Simulation summary

gadolinium-doped Hf$_{0.5}$Zr$_{0.5}$O$_2$, monoclinic P21/c polymorph, 18.8% cation-site substitution, 4.69% of O sites vacant as compensation, stress-free, one quasi-random Hf13Zr13Gd6O61 cell; r2SCAN+rVV10 (remark: not checked against measurements; the polar phase is strongly distorted; a more distorted form of the stress-free polar phase is lower); relative energy with respect to the ferroelectric Pca2_1 phase -5.4 meV per formula unit
polar Pca2₁ HfO$_2$ with cation-site fractions of 6.25% Ca and 6.25% Mo, stress-free, one quasi-random Hf28Ca2Mo2O64 cell, uniform polarization reversal with oxygen crossing the cation planes, through Pbcm; r2SCAN+rVV10 (remark: this method missed its lab check; real films switch at far lower fields); intrinsic coercive field from max. dE/dP along the path, forward switching 17.2 MV/cm; intrinsic E$_c$ from the steepest slope of the path (backward) 16.7 MV/cm
Si-substituted Pca2₁ ZrO$_2$, 3.12% of cation sites, stress-free, one quasi-random Zr31SiO64 cell, uniform polarization reversal with oxygen crossing the cation planes, through Pbcm; r2SCAN+rVV10; mean anion–cation relative displacement 0.755 Å; anion effective charge Z$_{eff}$ averaged over its displacement -2.03 e
gaseous ReO2Br, name: bromodioxorhenium; ωB97M-V//ωB97X-D3(BJ) (remark: not checked against measurements); vertical ionisation energy (VIE) 9.90 eV; adiabatic ionization energy 9.75 eV; EA_v 2.35 eV; adiabatic electron affinity (AEA) 2.59 eV
the gas-phase ligand exchange TiI4 + Zn(C2H5)2 → Ti(C2H5)I3 + Zn(C2H5)I; ωB97X-D3(BJ); entropy of activation at 298 K and 1 bar (singlet pathway, from separated reactants) -174.9 J/(mol K); ZPVE term in the enthalpy barrier for the singlet channel with respect to infinitely separated reactants 1.3 kJ mol⁻¹
BH adsorbed on Mo(110) precovered with 8.9 Cl per nm², 1.12 nm² cell; RPBE//rev-vdW-DF2 (remark: the same calculation in rev-vdW-DF2 missed its lab check on clean surfaces); energy of formation from BH$_3$(g) and H$_2$(g) -0.42 eV; change in adsorption energy relative to the clean surface (positive = weaker binding) 0.94 eV
LaRhIn (space group P-62m); r²SCAN; lattice parameter along the a axis 7.639 Å; c-axis length 4.142 Å [measured: a = 7.61, c = 4.129 Å (Fe2P type)]
Sc substituting for Ga paired with O substituting for N at the 180° domain wall on (10-10) in wurtzite GaN, the zigzag inversion boundary IDB*, charge +1, defect at (0.333, 0.667, 0) and (-0.333, 0.333, 0) of the non-polar parent's cell, one defect per 99 Å² of wall; r2SCAN on r2SCAN+rVV10 geometries (remark: not checked against measurements; uncorrected for its images' field, which can attract the wall); defect binding energy at the domain wall, where positive values favor binding 0.274 eV; absolute domain-to-domain energy difference of the defect 0.000 eV
Hf$_2$Si (space group I4/mcm, #140), random distribution of Si on the Hf sublattice, 6.2 per 100 lattice sites, or 9% of the Hf sites; r2SCAN on PBEsol geometries; DOS at E$_F$ 0.37 states/(eV atom)
the aqueous cleavage of the Si-O bond of Si(OPO(OH)2)(OSiH3)2-OSiH3 (a cluster model of SiO2) by HF2⁻, 3 further explicit waters, etchant at 1 mol/L, associative path; ωB97M-V/C-PCM//B3LYP-D4 (remark: this method missed its lab check; the change with temperature is unreliable); log10 of the Eyring rate constant per bond (s⁻¹) at 80 °C and 1 M etchant 8.2
amorphous In-Ga-Zn oxide (In:Ga:Zn = 1:1:4), O atom (bonded to 2 In and 2 Zn at 1.96 to 2.13 Å), defect-free, quenched sample 1; HSE06 on r2SCAN geometries (remark: such values missed their lab check; a learned potential made the glass; the sign means little, as η is near 1); C_Q(¹⁷O) 3.09 MHz
transition state in the aqueous oxidation of the Si-H bond of Si(BH3⁻)(SiH3)(OH)-H (a cluster model of silicon with boron) by peracetic acid, 3 further explicit waters, etchant at 1 mol/L, one-step oxidation; at this point: Si-O forms, H-O forms, Si-H breaks and O-O breaks; B3LYP-D4/C-PCM; interatomic distance r(Si-H) for the bond to the departing group 1.577 Å; imaginary frequency (absolute value) 727 cm^-1; incipient Si–O bond length 3.007 Å; ∠(incoming group···central atom–leaving group) 17 degrees
surface reaction Si$_2$H$_6$* + Cl* ⟶ SiH$_3$SiH$_2$* + HCl* on the Co/Si-terminated CoSi(100) slab; optB88-vdW//rev-vdW-DF2 (remark: the same calculation in rev-vdW-DF2 missed its lab check); activation energy relative to the separately adsorbed reactants 0.83 eV
a 2-atom Pd cluster on Ru(0001), with a quarter layer of O in hcp hollows (2×2), lowest flat-lying form; r2SCAN+rVV10 (remark: the slab's magnetism may be an artefact); shortest Pd-Pd distance in the cluster 2.73 Å; nearest-neighbor distance to a surface Ru atom 2.58 Å; Σq_Bader over the cluster atoms -0.07 e; Hirshfeld-partitioned net spin moment on the supported cluster 0.0 μB; E$_{adh}$ (vs. isolated cluster at its as-adsorbed geometry, positive if bound) 6.15 eV
α-cristobalite SiO$_2$(101) slab with single (Q3) silanols at a coverage of 4.9 nm⁻², surface O atom (bonded to Si, and to Hf of the adsorbate; 0.3 Å below the adsorbate-free surface's top heavy atom) beside reacted Hf(OEt)4 (turned into C8H21HfO4 (with H from the slab, on O)), coverage 0.61 per nm²; r2SCAN ΔSCF on r2SCAN+rVV10 geometries (remark: its lab check passed, but had no case like this; other products may be lower); E$_B$(O 1s) (adsorbate-free surface E$_{vac}$ = 0, calibrated to one experimental line) 535.94 eV; O 1s CLS relative to the substrate component -2.03 eV; O 1s CLS in the initial-state approximation, relative to the substrate peak -1.45 eV; core-hole screening contribution to the O 1s BE shift relative to the substrate signal -0.58 eV
SiGe (space group F-43m) doped with Pb to 1.5×10²¹ cm⁻³ (6.25% substitution of Ge), ordered alloy, periodic array of neutral dopants, at the undoped r2SCAN lattice, site symmetry -43m; r²SCAN (remark: not checked against measurements); average first-shell distance around lead 2.575 Å; Pb off-center displacement 0.00 Å; avg. NN bond length of the replaced host atom (undoped) 2.402 Å
Al solute at the Σ9 (111)/(-1-15)[1-10] asymmetric tilt GB in fcc Cu, substituting for Cu 1.0 Å from the boundary plane, one solute atom per 1.00 nm²; r²SCAN (remark: this method missed its lab check); segregation energy ΔE$_{seg}$ from a bulk Cu substitutional site (negative if bound) -0.11 eV
InGaZnO$_4$ (amorphous, low density, 5.24 g/cm³), O atom (bonded to 2 Ga and 1 Zn; 2.58 Å from the defect) at an O vacancy (charge +2; the missing O was bonded to 1 Ga and 2 Zn; nearest metals Zn at 1.9 Å, Zn at 2.0 Å, Ga at 2.2 Å, Zn at 3.3 Å and Ga at 3.5 Å); LAK on r2SCAN geometries (remark: such values missed their lab check; a learned potential made the glass); C_Q(¹⁷O) -4.65 MHz
Ca–Hf pair (neutral atoms, isolated), lowest electronic state found, relative to the separate atoms; scalar-relativistic CCSD(T) (remark: not checked against measurements; lacks spin-orbit coupling, which matters here); interaction energy at a separation of 1 Å 142.1 eV; interaction energy at a separation of 1.1 Å 93.44 eV; interaction energy at a separation of 1.2 Å 62.27 eV; interaction energy at a separation of 1.3 Å 42.16 eV; interaction energy at a separation of 1.4 Å 28.78 eV; interaction energy at a separation of 1.5 Å 19.78 eV
layered Ruddlesden-Popper perovskite Sr$_3$Ti$_2$O$_7$, (001) film at -2% biaxial strain, space group Ccce; r2SCAN+rVV10 (remark: not checked against measurements); strain energy E$_{strain}$ relative to the zero-stress cell 130.8 meV per formula unit; average biaxial stress (+ tensile, − compressive) -6.7 GPa
In-doped layered hexagonal Al$_{0.67}$Sc$_{0.33}$N (12.5% of cation sites, layers held flat), stress-free, one quasi-random Al26Sc16In6N48 cell; GGA-PBEsol (remark: not checked against measurements); energy above the wurtzite phase 78.4 meV per formula unit
gaseous B(CF3), name: (trifluoromethyl)boron; binary-encounter-Bethe (BEB) theory on Hartree-Fock orbitals with an ωB97M-V threshold (remark: not checked against measurements); Maxwellian electron-impact ionization rate coefficient at T$_e$ = 2 eV 9.2e-17 m³/s; Maxwellian electron-impact ionization rate coefficient at T$_e$ = 3 eV 7.4e-16 m³/s; Maxwellian electron-impact ionization rate coefficient at T$_e$ = 5 eV 5e-15 m³/s; Maxwellian electron-impact ionization rate coefficient at T$_e$ = 10 eV 2.9e-14 m³/s
Cu in place of one Mo atom 1.2 Å below the Si-terminated hexagonal MoSi2(10-11) surface; RPBE on rescaled rev-vdW-DF2 geometries (remark: the same calculation in rev-vdW-DF2 missed its lab check on pure metals); substitution energy of Cu for Mo relative to bulk Cu and bulk Mo 1.93 eV; ΔE$_{seg}$ (this site minus the equivalent site at 4.6 Å depth) -0.77 eV
W$_2$N (space group I4$_1$/amd, #141), neutral V$_{W}$ center; r²SCAN (remark: not checked against measurements; may be off by 1 eV or more, as the host rearranges round the W vacancy; the host's order may not be its lowest; the ideal crystal is unstable in this method; two searches gave different forms of the vacancy; the vacancy reconstructs); defect formation energy with the W chemical potential set to bulk W -2.23 eV
gaseous ZnH(OH)⁻, doublet, anion of: hydrido(hydroxo)zinc; ωB97X-D3(BJ) (remark: the ion is at best metastable); Hirshfeld partial charge on zinc -0.25 e; Hirshfeld charge on the terminal H atom bonded to the central Zn -0.25 e; sum of Hirshfeld atomic charges over the OH ligand -0.50 e; net Hirshfeld spin population at the Zn site 0.80; Hirshfeld atomic spin population of the lone hydrogen atom on the central zinc 0.09; integrated spin density on the OH ligand (Hirshfeld partitioning) 0.11
monoclinic HfO$_2$, Ta$_{Hf}$ center, charge 0, spin 1/2, about C1 symmetry, nucleus: Hf with 7 O at 2.04 to 2.24 Å, 3.42 Å from the atom with the most spin; r2SCAN on HSE06 geometries (remark: hardly checked against measurements for such a metal; the isotropic part lacks core polarization); isotropic hyperfine coupling constant of ¹⁷⁷Hf 22.8 MHz; dipolar ¹⁷⁷Hf hyperfine coupling constant T (A∥ = a$_{iso}$ + 2T) -0.37 MHz
dissociative (e,2e) reaction of gas-phase AsHBr$_2$ leading to neutral AsHBr and the Br⁺ ion; r2SCAN-D4//ωB97X-D3(BJ) (remark: not checked against measurements); 0 K thermochemical threshold energy 14.43 eV
clean GaAs(001)-c(4×4)β surface, neutral Al atom on Ga's site, 1.28 nm² cell; HSE06-D3(BJ)//r2SCAN+rVV10 (remark: r2SCAN+rVV10 missed its lab check); segregation energy from the ninth atomic layer to the third atomic layer (negative if favourable) 0.02 eV; segregation energy from the ninth atomic layer to the fifth atomic layer (negative if favourable) -0.01 eV; segregation energy from the ninth atomic layer to the seventh atomic layer (negative if favourable) 0.00 eV
a-InGaZnO (In:Ga:Zn = 2:1:1), O atom (of a hydroxyl; neighbours Zn at 2.04 Å (which has 4 O), In at 2.14 Å (6 O), Ga at 2.18 Å (5 O); H at 1.022 Å; 1.02 Å from the defect) at interstitial H (charge +1; as a hydroxyl; nearest metals Zn at 2.4 Å, Ga at 2.5 Å, In at 2.6 Å, In at 2.7 Å and In at 2.7 Å); r2SCAN ΔSCF (remark: a learned potential made the glass; without the cell's charged background, about 0.2 eV higher per unit of positive charge); core-electron binding energy shift ΔCEBE of O 1s from the O mean in the defect-free film 1.36 eV
Al(N(CH3)2)2(EtCp) adsorbed on Al/Co-terminated CoAl(110); detailed balance with unit sticking on rev-vdW-DF2 (remark: this method missed its lab check on binding energies); log₁₀ of the desorption rate coefficient in s⁻¹ at 200 °C -14.5; log₁₀ of the desorption rate coefficient in s⁻¹ at 300 °C -8.2; log₁₀ of the desorption rate coefficient in s⁻¹ at 400 °C -3.8
reversible dissociation of C$_2$H$_6$O$_2$(aq) to C$_2$H$_5$O$_2$⁻(aq) and H⁺(aq), ligand, in any protonation state: ethylene glycol; r2SCAN-D4/SMD//B3LYP-D4 with no outer waters and a literature proton hydration energy (remark: the same calculation in ωB97M-V/SMD missed its lab check; the method's mean absolute error on like measurements is 3.4 log units); ionisation constant pKa at 25 °C 23.1
Li–I pair (neutral atoms, isolated), lowest electronic state found, positive if the I end is positive; scalar-relativistic r2SCAN; dipole moment at R = 0.35 Å -0.95 D; dipole moment at R = 0.4 Å -1.79 D; dipole moment at R = 0.45 Å -2.23 D; dipole moment at R = 0.5 Å 0.30 D; dipole moment at R = 0.6 Å 1.50 D; dipole moment at R = 0.7 Å 1.58 D